AlN(0001) with NH$_{2}$ (θ = 0.75) and NH$_{3}$ (θ = 0.25) coadsorbed on separate surface Al atoms, etch step *Al + *NH2 + HCl(g) + H2O(g) → *Al-Cl + H2O(g) + NH3(g) (HCl turning NH2 into NH3, with H2O as the proton's relay), in-plane supercell area: 1.00 nm2 | r2SCAN+rVV10 (remark: not checked against measurements; the polar slab has an unscreened field) | energy barrier referenced to an intermediate 1.36 eV | E$_{TS}$ relative to the separated reactants -0.41 eV | barrier for the reverse step, starting from the adsorbed products 1.39 eV
clean (110) surface of molybdenum, reaction [C5H7O2]* + Ru(EtCp)2 → EtCp* + [C5H7O2]Ru(EtCp)* (Ru(EtCp)2 = bis(ethylcyclopentadienyl)ruthenium) at a full inhibitor layer of acetylacetone (enol) (bound by Hacac → C5H7O2* + ½ H2; 3.3 per nm²), cell footprint 1.54 nm², gas pressure set to 10 Pa | transition-state theory on optB88-vdW//r2SCAN+rVV10 (remark: not checked against measurements; from a constrained structure, not a true saddle; with estimated vibrations) | log10 of the rate constant from the adsorbed state in s⁻¹ at 250 °C -36.0
atomic F adsorbed on Ge(100)-(2×1), with one Cl on each dimer atom, coverage 0.78 per nm² | r2SCAN+rVV10 (remark: a bond of the surface opens) | net Bader charge of the adsorbate -0.75 e | vacuum level shift upon adsorption -0.02 eV | absolute Hirshfeld spin moment of the adsorbate 0.00 μB
the gas-phase reaction Al(N(CH3)2)2(acac) → Al(N(CH3)2)(acac) + N(CH3)2, acac: acetylacetonate | optB88-vdW//PBE0-D3(BJ) (remark: not checked against measurements) | molar reaction enthalpy at 298 K 351.2 kJ/mol
SiO$_{2}$(101) (α-cristobalite, single SiOH: 4.9 nm⁻²), C atom (in a molecule with no bond to the surface; bonded to 3 H and C; one of 3 alike) of intact adsorbed tBuCOOH, θ = 0.61 nm⁻² | HSE06 ΔSCF on r2SCAN+rVV10 geometries (remark: not checked against measurements) | core-level C 1s binding-energy shift (relative to C bonded to 3 H and C in gaseous tBuCOOH) -0.10 eV
the gas-phase dissociation SiFBr3⁺ → SiFBr2⁺ + Br | ωB97M-V//ωB97X-D3(BJ) (remark: not checked against measurements) | dissociation energy at 0 K 1.17 eV
CH$_{2}$C(C)CH$_{2}$* on Ru(0001) | optB88-vdW//rev-vdW-DF2 (remark: the same calculation in rev-vdW-DF2 missed its lab check) | formation energy relative to CH$_{4}$(g) and H$_{2}$(g) 3.30 eV
reaction CoCl* → Co* + Cl* on Si-terminated CoSi2(111) precovered with 16.1 Si per nm², periodic surface cell of 1.12 square nanometres | rev-vdW-DF2 (remark: this method missed its lab check on clean surfaces' barriers) | E$_{a}$ from the adsorbed reactant 0.35 eV | E$_{a}$ of the reverse step, with the products adsorbed apart as the reference 0.33 eV | transition-state energy relative to that on the clean surface, both referenced to the gas phase 0.21 eV
a-InZnO (In:Zn = 1:3), Zn atom (bonded to 4 O; 3.96 Å from the defect) at an O vacancy (charge +2; the missing O was bonded to 3 In and 1 Zn; nearest metals Zn at 1.7 Å, In at 2.6 Å, In at 2.7 Å, In at 2.8 Å and Zn at 3.2 Å) | HSE06 on r2SCAN geometries (remark: such values missed their lab check; a learned potential made the glass; includes a lasting rearrangement of the glass) | electric quadrupole interaction constant C_Q(⁶⁷Zn) 25.4 MHz
F⁻ + NiO⁺ ion-pair channel of gas-phase NiOF under electron impact | r2SCAN-D4//ωB97X-D3(BJ) (remark: not checked against measurements) | thermodynamic threshold (T = 0 K) 10.71 eV
gas-phase electron-impact dissociative ionization SO$_{2}$Br$_{2}$ + e⁻ → O⁺ + SOBr$_{2}$ + 2e⁻ | ωB97M-V//ωB97X-D3(BJ) (remark: not checked against measurements) | thermodynamic threshold (T = 0 K) 17.72 eV
hydroxylated α-Al$_{2}$O$_{3}$(0001) (15.3 bridging OH/nm²), C atom (in C8H8O2Ru; bonded to H, 2 C and Ru; C-C 1.43 to 1.52 Å, C-Ru 2.25 Å; one of 2 alike) of the adsorbed product of the step Ru(chd)(CO)3 → Ru(chd)(CO)2* + CO (chd = 1,3-cyclohexadiene), θ = 0.73 nm⁻² | HSE06 ΔSCF on r2SCAN+rVV10 geometries (remark: not checked against measurements; the product may have lower forms) | core-level C 1s binding-energy shift (relative to C bonded to H, 2 C and Ru in gaseous Ru(chd)(CO)3, 1.43, 1.51 and 2.22 Å from its heavy neighbours) -1.62 eV
a-InGaO (In:Ga = 1:2), O atom (bonded to 2 In and 1 Ga at 1.86 to 2.18 Å), pristine, quenched model 2 | r2SCAN (remark: such values missed their lab check; a learned potential made the glass) | ¹⁷O quadrupole coupling constant (C_Q) 5.33 MHz | electric field gradient asymmetry parameter 0.47
initially bare (100)-oriented MgO after a surface uptake of 11.4 × 10¹⁴ HCl/cm², in-plane supercell area: 1.41 nm2 | r2SCAN+rVV10 (remark: a rebuilt layer, which a real surface needn't reach; from a provisional projection) | average O-Mg back-bond ICOHP before surface modification (bonds that stay intact, surface O that receives 1 added H) -1.45 eV | avg. ICOHP (O–Mg back bonds, intact), after modification, surface O bound to 1 added H -1.22 eV
β-Si$_{3}$N$_{4}$ (P6$_{3}$/m, #176), Sb dopant on a Si site (Sb$_\text{Si}$), defect charge -1, off-center Sb resembling an interstitial next to a vacancy, scattering by free carriers excluded, 1e20 defects per cm³, mean over crystal directions | PBEsol (partly with r2SCAN force constants) + T-matrix and Boltzmann transport (remark: the same calculation in r2SCAN missed its lab check on dopants that give free carriers; the defect's scattering is probably a little low; this method makes the pure crystal's conductivity far too high) | κ$_{L}$ (300 K, boundary MFP 20 nm) 15.0 W/(m K) | κ$_{L}$ (300 K, boundary MFP 100 nm) 25.4 W/(m K) | κ$_{L}$ (300 K, boundary MFP 1000 nm) 37.2 W/(m K)
gaseous (SiH2O)3, name: cyclotrisiloxane | binary-encounter-Bethe (BEB) theory on Hartree-Fock orbitals with an ωB97M-V threshold (remark: not checked against measurements) | σ$_{ion}$ (total, electron impact, 12 eV) 0.136 Å² | σ$_{ion}$ (total, electron impact, 15 eV) 0.872 Å² | σ$_{ion}$ (total, electron impact, 20 eV) 3.52 Å² | σ$_{ion}$ (total, electron impact, 30 eV) 8.07 Å² | σ$_{ion}$ (total, electron impact, 50 eV) 12.0 Å² | σ$_{ion}$ (total, electron impact, 70 eV) 13.0 Å²
wz-GaN with a cation-site Lu concentration of 16.7%, (0001) epitaxial film, biaxial strain of -1%, alloy modelled by one Ga$_{40}$Lu$_{8}$N$_{48}$ SQS, spatially uniform P reversal passing through hexagonal BN-like layers | HSE06 on r2SCAN+rVV10 geometries | calculated energy gap (at the transition state) 3.1 eV
a-InZnO (In:Zn = 1:1), O atom (bonded to 4 In; 3.84 Å from the defect) at an O vacancy holding one H (charge +1; as H on metal; the missing O was bonded to 4 In; nearest metals In at 2.1 Å, In at 2.2 Å, In at 2.8 Å, Zn at 3.2 Å and In at 3.2 Å) | r2SCAN (remark: such values missed their lab check; a learned potential made the glass; includes a lasting rearrangement of the glass) | ¹⁷O quadrupole coupling constant (C_Q) 2.74 MHz | electric field gradient asymmetry parameter 0.17
the first transition state in the aqueous cleavage of the Si-O bond of Si(OH)3-OSO2OH (a cluster model of SiO2 in sulfuric acid) by water (helped by H3PO4), 3 further explicit waters, etchant at 1 mol/L, associative path; at this point: Si-O forms | B3LYP-D4/C-PCM | Si-O bond distance (bond to the leaving group) 1.714 Å | magnitude of the imaginary vibrational frequency 151 cm⁻¹ | internuclear distance of the nascent Si–O bond 2.341 Å | angle of the bond being formed to the leaving-group bond 178 deg
amorphous phase of In-Ga-Zn-O with 1:1:4 cation stoichiometry, O atom (bonded to 1 In and 3 Zn; 3.00 Å from the defect) at an O vacancy (charge 0; the missing O was bonded to 4 Zn; nearest metals Zn at 1.5 Å, Zn at 1.8 Å, Zn at 1.9 Å, Zn at 2.8 Å and Zn at 3.3 Å) | r2SCAN (remark: such values missed their lab check; a learned potential made the glass) | ¹⁷O quadrupole coupling constant (C_Q) 2.55 MHz | electric field gradient asymmetry parameter 0.54
a-InGaZnO$_{4}$, O atom (bonded to 1 In and 3 Zn; 3.44 Å from the defect) at an O vacancy (charge 0; the missing O was bonded to 2 Ga and 1 Zn; nearest metals Ga at 1.3 Å, Zn at 1.9 Å, Ga at 2.5 Å, Ga at 3.1 Å and Zn at 3.4 Å) | r2SCAN (remark: not checked against measurements; a learned potential made the glass; with the core hole its sign may differ) | O 1s binding energy shift in the initial-state approximation, relative to the O mean in the pristine film 0.09 eV | O 1s binding energy shift without final-state effects, relative to the same atom in the absence of the defect -0.23 eV
single O atom adsorbed on Cu(111) | r2SCAN+rVV10 | distance to the closest Cu atom at the transition state for the easiest surface hop 1.83 Å | height h at the TS of the most favorable hop, above the top atom of the clean surface 1.16 Å | Bader charge at the saddle point for the most favorable hop -1.00 e | absolute Hirshfeld spin moment of the adatom at the saddle point of the easiest hop 0.00 μB
amorphous In-Ga-Zn oxide (In:Ga:Zn = 2:1:1), Zn atom (bonded to 4 O at 1.93 to 2.09 Å), defect-free, quenched sample 2 | HSE06 on r2SCAN geometries (remark: such values missed their lab check; a learned potential made the glass) | electric quadrupole interaction constant C_Q(⁶⁷Zn) 16.2 MHz
polar orthorhombic (Pca21) ZrO$_{2}$ with Ca on 3.12% of the cation sites and compensating vacancies on 1.56% of the O sites, +2% biaxially strained (111) film, disorder represented by a single Zr$_{31}$CaO$_{63}$ SQS, concerted polarization flip along the tetragonal pathway | HSE06 on r2SCAN+rVV10 geometries (remark: not checked against measurements) | ferroelectric switching barrier 18.6 meV per formula unit
a 6-layer stack of H-MoTe2 in AbA BcB AbA BcB AbA BcB stacking, sites lettered from the bottom, anions in capitals | rev-vdW-DF2 with spin-orbit coupling (remark: not checked against measurements) | CBM weight on layer 5 from the bottom 20 % | CBM weight on layer 6 from the bottom 6 %
cubic Al$_{3}$Sc (Pm-3m, #221), Ni substituting for Sc in an off-center position | RPBE + defect scattering theory (remark: not checked against measurements) | dρ_0/dc (c → 0) 19.1 μΩ cm per at.%
polar orthorhombic (Pca21) HfO$_{2}$ with Sr on 3.12% of the cation sites and compensating vacancies on 1.56% of the O sites, in-plane cell vectors of the polar phase's (001) plane scaled by -2% biaxial strain, own orientation of lowest energy, one special quasi-random Hf$_{31}$SrO$_{63}$ cell | r2SCAN+rVV10 | average Bader charge per Sr atom 1.59 e | average Bader charge per Hf atom 2.72 e | average Bader charge per O atom -1.37 e
the reaction SiFN(CH3)2* → N(CH3)2* + SiF* on Si-terminated TaSi2(10-12) | r2SCAN+rVV10//rev-vdW-DF2 (remark: not checked against measurements) | ΔE$_{rxn}$ (species adsorbed separately) -0.22 eV
the reaction SiIOCH(CH2N(CH3)2)(CH3)* → dmap* + SiI* on Si-terminated NiSi2(111), dmap: 1-dimethylamino-2-propoxide | rev-vdW-DF2 (remark: this method missed its lab check) | E$_{a}$ from the adsorbed reactant 0.25 eV
dissociative electron capture by gaseous SiO(OH) to give Si(OH) + O⁻ | ωB97M-V//ωB97X-D3(BJ) (remark: not checked against measurements) | thermodynamic threshold (T = 0 K) 4.16 eV
monoclinic HfO$_{2}$, P dopant on a Hf site (P$_\text{Hf}$), best-case growth conditions for incorporation, μ_P = 0 eV and μ_Hf = -4.33 eV with the elemental standard states as zero | r2SCAN with HSE06 band edges (remark: not checked against measurements) | E$_{form}$ at the VBM (q = +1) -0.13 eV | E$_{form}$ at the VBM (q = 0) 3.26 eV | E$_{form}$ at the VBM (q = -1) 5.95 eV | defect formation energy at mid-gap 2.71 eV
clean (111) surface of rhodium, reaction aniline → C6H6N* + H* (by C-H scission), 0.99 nm² periodic slab model | rev-vdW-DF2//r2SCAN+rVV10 (remark: r2SCAN+rVV10 missed its lab check on barriers; its electronic state is in doubt; r2SCAN+rVV10's magnetism here may be an artefact) | reaction barrier from the adsorbed state 1.20 eV | apparent activation energy relative to the separated reactants -1.64 eV